Calculated properties

K3VCl7 (Cm) / r²SCAN+U+rVV10 shifted to the HSE06 gap / computed energy difference ΔE (absorption onset minus band gap): 0.07 eV / threshold energy for direct absorption of 10 per micrometer: 2.38 eV / direct absorption coefficient at 589 nm: 0.00 per μm / maximum theoretical PV efficiency for a 0.5-micrometer-thick absorber (direct absorption only): 17.3 %